Simulation summary

Compound & Symmetry & System & Method & Remark & Residual resistivity in the dilute limit (averaged over directions) [μΩ cm per at.%] \\
\hline
Cu-Al compound CuAl & No. 12 & F interstitial defect, having pushed one Cu off its site, cell with β = 125° & RPBE + defect scattering theory & not checked against measurements; less reliable, as a host atom has left its site & 13.1 \\
tungsten silicide W5Si3 & No. 140 & one added atom of tungsten, having taken the site of one Si, which it pushed off & LAK + defect scattering theory & not checked against measurements; less reliable, as a host atom has left its site; spin-orbit coupling would change it & 123 \\